First-principles data

double perovskite Ca$_2$FeWO$_6$
functional: r²SCAN+U
ΔH$_f$: -2.68 eV atom⁻¹

Hf3Si2 in P4/mbm, (111) surface
functional: DFT-PBEsol
surface formation energy: 2.32 J m-2

tetragonal YTaGe in P4/nmm, No. 129
functional: DFT (LDA)
shear modulus G: 37 GPa
Young's modulus E: 101 GPa

trigonal In$_2$GeSe$_2$ in P$\bar{3}$m1, No. 164
functional: r²SCAN+rVV10
ΔH$_f$: -0.52 eV atom⁻¹

cubic GeSi$_7$ in P$\bar{4}$3m, No. 215
functional: hybrid DFT (HSE06)
calculated E$_{gap}$: 0.94 eV

rhombohedral Y$_2$Hf$_2$N$_3$ in R$\bar{3}$m, No. 166
functional: DFT (r2SCAN)
calculated E$_{gap}$: 0.00 eV

tetragonal Sc$_4$HfN$_4$ in I4/m, No. 87
functional: DFT (LDA)
ΔH$_f$: -2.05 eV atom⁻¹

alpha-GeTe
functional: r²SCAN+rVV10
density: 6.11 g/cm3
atomization energy per atom: 3.31 eV atom⁻¹
experiment: density 6.2 g/cm³ (rhombohedral, low-temperature, experimental density), cohesive energy 589 kJ/mol (heats of formation)